Ga5PAs2Sb2 (P1), neutral lithium in an interstitial position, 30-atom host supercell, chemical potentials taken from the elemental phases; hybrid DFT (HSE06) (remark: doubtful: it includes the strain energy of another functional's geometry); E_f 0.42 eV
Ag2CuAl2 (R-3m), neutral Al vacancy, 35-atom cell, from the pure elements; DFT (PBEsol); E_f 1.14 eV
YPd5Sn (P4/mmm), neutral yttrium antisite on the tin site, 28-atom host supercell, chemical potentials taken from the elemental phases; mBEEF (remark: doubtful: it includes the strain energy of another functional's geometry); E_f 0.79 eV
Sc2FeAu (P4/mmm), neutral scandium antisite on the iron site, 32-atom host supercell, chemical potentials taken from the elemental phases; DFT (r2SCAN); E_f 0.90 eV
Mg2PbSnS4 (P2/m), neutral magnesium-site vacancy (site 2 of 2), 32-atom host supercell, chemical potentials taken from the elemental phases; SevenNet-l3i5+D3(BJ) (machine-learned potential); E_f 3.00 eV
Ta4Cr3 (P6/mmm), neutral tantalum-site vacancy (14-fold site), 28-atom cell, Cr-rich growth conditions; WC (remark: doubtful: it includes the strain energy of another functional's geometry); E_f 3.46 eV
Hf3Pd4Ge2Si2 (C2/m), neutral silicon antisite on the palladium site, 33-atom host supercell, chemical potentials taken from the elemental phases; OFR2 (remark: doubtful: it includes the strain energy of another functional's geometry); E_f 2.30 eV
Ta2RuNiSi2 (R3m), neutral silicon-site vacancy (4-fold site), 24-atom host supercell, chemical potentials taken from the elemental phases; MS1 (remark: doubtful: it includes the strain energy of another functional's geometry); E_f 4.35 eV
CuMnTe2 (P-4m2), neutral interstitial copper, 32-atom host supercell, chemical potentials taken from the elemental phases; DFT-LDA (remark: doubtful: it includes the strain energy of another functional's geometry); E_f -0.10 eV
In9Ga2Sn (Pmmm), neutral indium-site vacancy (site 6 of 6), 24-atom host supercell, chemical potentials taken from the elemental phases; DFT-LDA (remark: doubtful: it includes the strain energy of another functional's geometry); E_f 0.47 eV
MgAg2AsS4 (I-4), neutral Mg vacancy, 32-atom cell, from the pure elements; DFT-LDA (remark: doubtful: it includes the strain energy of another functional's geometry); E_f 3.41 eV
Ti9ZnIn2 (P4/mmm), neutral titanium-site vacancy (site 2 of 4), 24-atom host supercell, chemical potentials taken from the elemental phases; DFT (r2SCAN); E_f 1.89 eV
In9Sn2Bi (P4/mmm), neutral carbon in an interstitial position, 24-atom host supercell, chemical potentials taken from the elemental phases; hybrid DFT (HSE06) (remark: doubtful: it includes the strain energy of another functional's geometry); E_f 3.31 eV
YMn2Al2C (P4/mmm), neutral manganese antisite on the aluminum site, 24-atom host supercell, chemical potentials taken from the elemental phases; DFT-LDA (remark: doubtful: it includes the strain energy of another functional's geometry); E_f 1.94 eV
Ba2Au3InGa4 (P-4m2), neutral gallium antisite on the gold site (5-fold site), 30-atom host supercell, chemical potentials taken from the elemental phases; hybrid DFT (HSE06) (remark: doubtful: it includes the strain energy of another functional's geometry); E_f 0.25 eV
RbGaBiH (P3m1), neutral H vacancy, 36-atom cell, from the pure elements; hybrid DFT (HSE06) (remark: doubtful: it includes the strain energy of another functional's geometry); E_f 0.79 eV